La2Pt2Zn [Immm] by DFT (PBEsol) => Debye temperature derived from elastic moduli 199.8 K
BaIBr [Pnma] by DFT (PBEsol) => volume per atom 36 Å³ per atom
Pb3CdS2Se2 [R3m], +2.4% shear strain between [11-20] and [1-100] by HSE06 hybrid DFT => calculated direct gap E_g,dir 1.021 eV, strain energy E_s 0.824 meV/atom, σ_shear 0.408 GPa
LiAgCl2 [P-4m2] by DFT (PBEsol) => total (electronic + ionic) dielectric constant 6
NaBrCl2 [P63/mmc] by r2SCAN meta-GGA => ρ_calc 2.420 g/cm^3, mean nearest-neighbor separation 2.509 Å, cell length a 4.290 Å, unit-cell parameter c 14.96 Å, mean Na-site bond distance (CN = 6) 2.813 Å
Zn3WN4 [I-42m] by DFT (PBEsol) => elastic tensor component C33 218.0 GPa, elastic tensor component C44 80.62 GPa, isotropic Poisson ratio (VRH) 0.329, polycrystalline longitudinal sound velocity 5.732 km/s, S-wave velocity of the polycrystalline material 2.892 km/s, Debye temperature derived from elastic moduli 421.7 K
hexagonal Ni3Sn, -1.6% biaxial strain in the (10-10) plane by r2SCAN meta-GGA (remark: without LO-TO splitting) => maximum zone-center phonon frequency (no LO-TO splitting) 290 cm^-1
YSc2 [R-3m] by MACE-MPA-0 (machine-learned potential) => volume per atom 27 Å³ per atom
InGaSSe2 [R3m] by rVV10 (remark: doubtful: the gap is so narrow that the bands may be inverted) => average electron effective mass 0.08 mₑ
BiAg2GaS4 [I-4] by DFT-LDA => directional harmonic mean hole mass ⟨1/m_h*⟩⁻¹ 0.686 mₑ
Al2PAs [P3m1] by DFT-LDA => volume per atom 21 Å³ per atom
Ca4BiSe2I [I4/mmm] by HSE06 hybrid DFT (remark: doubtful) => directional harmonic mean hole mass ⟨1/m_h*⟩⁻¹ 0.445 mₑ
Cd2HgZnSe3S [Pmm2] by PBEsol+D3(BJ) => volume per atom 25 Å³ per atom
HfVSi2C4 [P3m1] by HSE06 hybrid DFT => lowest zone-center optical phonon frequency (negative if imaginary) 71.67 cm^-1
Zn3S2Te [I-4m2] by PET-OMat-S (machine-learned potential) (remark: without LO-TO splitting) => maximum zone-center phonon frequency (no LO-TO splitting) 290 cm^-1
Y2Sc2AlN5 [R3m], +2% uniaxial strain along [1-100] by r2SCAN meta-GGA => lowest zone-center optical phonon frequency (negative if imaginary) 100.4 cm^-1
KLiSe [Pnma] by r²SCAN+rVV10 => directional harmonic mean hole mass ⟨1/m_h*⟩⁻¹ 0.833 mₑ
Cd4HgS5 [I-4m2] by r2SCAN meta-GGA => formation energy -0.7 eV/atom
SrYAl4 [F-43m] by DFT-LDA => lowest zone-center optical phonon frequency (negative if imaginary) 140.0 cm^-1
LiZn2GaPb [I-4m2], on the lattice of LiZn2GaAl by PET-MAD-S 1.6 (machine-learned potential) (remark: without LO-TO splitting) => maximum zone-center phonon frequency (no LO-TO splitting) 318 cm^-1
zinc-blende gallium mononitride, -0.8% biaxial strain in the (001) plane by WC => calculated E_g 1.6 eV; vs observed: unstrained GaN (zincblende, F-43m): band gap = 3.24 eV (300 K, direct)
AgInSnS4 [I-4] by DFT-LDA => volume per atom 23 Å³ per atom
ScAlTa2O8 [Imm2] by r²SCAN+D3(BJ) => formation energy -3.3 eV/atom
ZnLaSn [I4/mmm], on the lattice of MgLaSn by HSE06 hybrid DFT (remark: doubtful: the average over energy may be far from the value at the Fermi level itself, and can even change the other way) => electronic density of states near the Fermi level (within about 0.2 eV) 0.325 states/eV per atom
K2AuCoO4 [Pm] by DFT-LDA => calculated E_g 0.3 eV
Na2ZnGeTe4 [I-4] by HSE06 hybrid DFT => formation energy -0.6 eV/atom
Zr4N3O [Cmmm] by TM => volume per atom 12 Å³ per atom
BaPdSn2 [R-3m] by r2SCAN meta-GGA => lowest zone-center optical phonon frequency (negative if imaginary) 76.34 cm^-1, ab-plane electron-phonon resistivity at room temperature 19.34 uOhm cm, ρ_c (phonon-limited, 300 K) 43.24 uOhm cm, EPC constant λ 0.304, electron MFP at room temperature 10.07 nm
312 MAX phase Ti3C2Sn by HISS => electronic density of states near the Fermi level (within about 0.4 eV) 0.241 states/eV per atom
BaLaI5 [C2/c] by evGW@r²SCAN => calculated direct gap E_g,dir 4.829 eV
MgSc2GeO6 [R3] by SevenNet-0 (machine-learned potential) => incompressibility 158 GPa
Ba3HfZrTiO9 [P3m1], +2% biaxial strain in the (0001) plane by PET-OMat-S+D3(BJ) (machine-learned potential) => strain energy E_s 11.22 meV/atom, mean biaxial stress (tension positive) 6.202 GPa